DFT results

According to LDA (VWN), a slab model of the (111) surface of Cu (thickness of about 8 Å, with substitution of the outermost Cu by Au) has a calculated band-gap energy of 0.0 eV.

At the rev-vdW-DF2 level, PtSnS2Se2 (space group C2/m, no. 12) shows a calculated band-gap energy of 0.0 eV.